Computed values

| Crystal | Symmetry | Functional | Result | observed |
|---|---|---|---|---|
| HgSi₂O₅ | P2₁/c | DFT (r2SCAN) | bulk elastic modulus 22 GPa | - |
| CdI2-type TiCl₂ | - | HSE06+D3 | formation enthalpy -1.84 eV per atom | formation enthalpy = -513.8 kJ/mol (298 K) |